| Compound | Space group | Case | Theory | Result | experiment |
|---|---|---|---|---|---|
| rhombohedral PbSn2GeS4 | R3m | - | r2SCAN, averaged at 300 K | mean hole mass 0.21 mₑ | - |
| tetragonal K2NbSbO6 | I4/mmm | - | r2SCAN | net magnetic moment 0.00 μB/atom | - |
| K3BAs2 | C2/c | - | r2SCAN+rVV10 | density 2.54 g/cm³; energy above competing phases -15 meV/atom; cohesive energy 3.03 eV/atom | density = 2.464 g/cm³ (monoclinic, calculated from X-ray cell) |
| orthorhombic ErSc3O6 | I212121 | spin-paired calculation | r2SCAN | density 5.30 g/cm³ | - |